First-principles data

orthorhombic CI3F (Pnma), P = 3 GPa by rVV10 (remark: doubtful) => mean electron mass 1.19 m_e
monoclinic Ca2UAs2O10 (C2/m) by PBEsol+U (remark: doubtful) => mean electron mass 8.39 m_e
Al5PAs4 (Imm2) by r2SCAN (remark: doubtful) => mean electron mass 0.32 m_e
monoclinic CdHgZn2Te4 (Pm) by LMBJ => mean electron mass 0.13 m_e
MgMnH6 (P312) by TASK (remark: not the ground state) => mean electron mass 0.56 m_e
tetragonal Sr3Sc2O6 (I4/mmm), applied [100]–[001] shear of +2.25% by r2SCAN+rVV10 => mean electron mass 1.30 m_e
WMo2Se6 (P-6m2) by r2SCAN+D3(BJ) => mean electron mass 0.59 m_e
orthorhombic TiSiO4 (titanium orthosilicate) (Pmmm) by mBJ (remark: doubtful) => mean electron mass 0.82 m_e